Simulation summary

Crystal, Symmetry, Case, Theory, Remark, Result
Ir₃Sc₂Y, P4/mmm, "(110) surface plane, d_slab = 9.1 Å", r2SCAN, -, surface energy γ 1.79 J/m2
Al₃AuPt₂Zr₃, P6̄2m, "(101̄0) surface plane, d_slab = 17.7 Å", PBEsol, -, surface energy γ 2.15 J/m2
tetragonal O₃PbV, -, -, r2SCAN, -, density of states within about 0.4 eV of the Fermi energy 0.098 states/eV per atom; spin polarization P close to the Fermi level 99.70 %; maximum atom-resolved spin moment 1.007 μB
Ti3TaCo4Si4, Pmm2, -, r2SCAN, doubtful: it includes the strain energy of another functional's geometry, enthalpy of formation -0.37 eV atom⁻¹
Br₂ClCs₄H, P2/m, "neutral bromine vacancy defect (site 2 of 2), periodic cell with 32 atoms", HSE06, -, average outward movement of the atoms coordinating the defect site 0.036 angstrom; largest displacement magnitude among host-lattice atoms 0.038 angstrom
NiSr₂, P1̄, -, PBEsol, -, density of states within about 0.4 eV of the Fermi energy 0.947 states/eV per atom
GeRu₂SiZr, I4mm, -, HSE06, -, polycrystalline longitudinal sound velocity 6.144 km s⁻¹; shear sound speed (polycrystalline) 3.204 km s⁻¹; Debye temperature ΘD from the average sound velocity 424.9 K
InPu, P4/mmm, "(110) surface plane, d_slab = 11.0 Å", PBEsol+SOC, "doubtful: the cells may be in different spin or electronic states, so their differences needn't come from the stated change", net magnetization 2.61 Bohr magnetons per atom
BaSr₂Zn₄, Immm, "(100) surface plane, d_slab = 11.0 Å", N12, -, density of states within about 0.2 eV of the Fermi energy 0.961 states/eV per atom
ordered WGe₀.₇₅Si₁.₂₅, Amm2, -, LDA, -, density of states within about 0.4 eV of the Fermi energy 0.178 states/eV per atom
AuPd, -, "film with its surfaces parallel to the (100) planes, thickness ≈ 9 Å, indexed as {0001} in the underlying hexagonal cell, Cu substituted for the outermost Au", HSE06, -, density of states within about 0.2 eV of the Fermi energy 0.376 states/eV per atom
F₈Ni₂Pt, C2/m, -, LDA+U, not the ground state, calculated band gap Eg 1.91 eV
PuRu, Pm-3m, -, r2SCAN, doubtful, density of states within about 0.2 eV of the Fermi energy 1.598 states/eV per atom; mean Fermi velocity ⟨vF⟩ 2.210 10⁵ m/s; spin polarization P close to the Fermi level 66.08 %; maximum atom-resolved spin moment 4.642 μB
Ag₇In₆, R3̄m, "(101̄1) surface plane, d_slab = 9.6 Å", HSE06, -, density of states within about 0.2 eV of the Fermi energy 0.268 states/eV per atom
N₈Sc₇Y, Fm3̄m, -, r2SCAN, -, lattice constant a 9.108 angstrom
Fe₄Ni₃Pt, P4/mmm, "neutral nickel vacancy defect (site 2 of 3), periodic cell with 32 atoms", r2SCAN, -, density of states within about 0.4 eV of the Fermi energy 0.624 states/eV per atom; spin polarization P close to the Fermi level -55.80 %; net spin magnetic moment per cell 56.62 μB; maximum atom-resolved spin moment 3.091 μB